DFT results

clean beta-phase Ga2O3(010) substrate after TaCl5 adsorption, molecular adsorption, coverage 0.73 nm⁻² | r2SCAN+rVV10 (remark: partly dissociated, with a bond stretched by over 18%; the surface is metastable, as it has a lower form; at best metastable, as a reacted form is lower in r2SCAN+rVV10) | shortest bond from adsorbate Cl to surface Ga: 2.21 Å | shortest bond from adsorbate Ta to surface O: 1.94 Å | largest change in Ta-Cl bond length on adsorption: 0.556 Å